Calculations on the (100) surface of Hf2AlSi2 (Immm) (7.7 Å film) with HISS yield a calculated E_gap of 0.00 eV.
With r2SCAN, we obtain for a (001)-oriented potassium biselenite surface (P-1, #2) (t_film = 11.7 Å) a calculated E_gap of 4.94 eV.
With HSE06, we obtain for YIr2GaSi (P4/nmm) a calculated E_gap of 0.00 eV.
Calculations on AlBi4Cd4Ga3Te4 (R3m, #160) with HSE06 yield a calculated E_gap of 0.00 eV.
Calculations on a (001)-oriented Ga4O8Si surface (C2/m, #12) (t_film = 15.1 Å) with HSE06 yield a calculated E_gap of 2.89 eV.
Calculations on a (11-20)-oriented tin monocarbide surface (R-3m, #166) (t_film = 5.3 Å) with r2SCAN+rVV10 yield a calculated E_gap of 0.00 eV.
Calculations on HfIn6Zr5 (Immm, #71) with r2SCAN+SOC yield a calculated E_gap of 0.00 eV.
With HISS, we obtain for CoPt3Cu4 (P-1) a calculated E_gap of 0.00 eV.
With HSE03, we obtain for Ge3NaSi3 (Cmc2_1, #36) a calculated E_gap of 0.00 eV.
With HISS, we obtain for a (11-20)-oriented HIOSr surface (P6_3mc, #186) (t_film = 10.5 Å) a calculated E_gap of 5.10 eV.
Calculations on a (001)-oriented Pt2Ru surface (I4/mmm, #139) (t_film = 5.8 Å) with PBEsol yield a calculated E_gap of 0.00 eV.
With r2SCAN+SOC, we obtain for a (010)-oriented N6YZr5 surface (C2/m, #12) (t_film = 9.7 Å) a calculated E_gap of 0.00 eV.
Calculations on a (001)-oriented K2Se4TlV surface (I-42m, #121) (t_film = 19.1 Å) with BEEF-vdW yield a calculated E_gap of 0.92 eV.
Calculations on a (010)-oriented HfMn2O8W surface (Cmmm, #65) (t_film = 10.5 Å) with PBEsol+DMFT (remark: not the ground state) yield a calculated E_gap of 1.45 eV.
With HISS, we obtain for a (11-20)-oriented CsS2Sc surface (P6_3/mmc, #194) (t_film = 7.7 Å) a calculated E_gap of 3.69 eV.
With HSE06, we obtain for a (010)-oriented Au2BaS4Sn surface (I222, #23) (t_film = 11.5 Å) a calculated E_gap of 2.48 eV.